First-principles data

At the r²SCAN+rVV10+SOC level, the (010) VWMo2Si8 surface (#35) (slab thickness = 11.7 Å) shows a surface energy of 2.75 J/m².
According to DFT-PBEsol, the (10-10) TiV2 surface (#194) (slab thickness = 8.7 Å) has a surface energy of 2.24 J/m².